Simulation summary

Within PBEsol, Ba2ZrGeO6 in Fm-3m is found to have a Debye temperature Θ_D from the average sound velocity of 547.0 K.
Within rVV10, Hf2SnPtSe8 in P3m1 (cell parameters taken from Hf2SnPtS8) is found to have a lowest zone-center optical phonon frequency (negative if imaginary) of 24.19 cm-1.
Ba2CaB2S6 in C2/m was studied in LDA, where its computed VBM–CBM gap equals 1.94 eV.
Within PET-OMat-S+D3(BJ) (machine-learned potential), CsRbK2Br4 in P2/m (cell parameters taken from CsRbK2Cl4) is found to have a lowest zone-center optical phonon frequency (negative if imaginary) of 18.52 cm-1.